{"compound": "Au(100)/CuAl(001)", "method": "r²SCAN+rVV10", "separation work [J m⁻²]": 3.18, "d_min (film–substrate) [Å]": 2.54, "work function of Au minus that of CuAl [eV]": 1.13}
{"compound": "Fm-3m YP(100) on P4/nmm TaMoN(001)", "method": "r²SCAN+rVV10", "separation work [J m⁻²]": 1.21, "d_min (film–substrate) [Å]": 2.50, "work function of YP minus that of TaMoN [eV]": 1.27}
{"compound": "RuAl(110) coating on γ-LiAlO2-type LiAlO2(100)", "method": "r²SCAN+rVV10 with HSE06 band edges", "barrier height ΦBn [eV]": 2.71}
{"compound": "W5Si3(100)/SiC(100) (F-43m)", "method": "r²SCAN+rVV10", "d_min (film–substrate) [Å]": 1.83, "interface dipole [eV]": -1.33}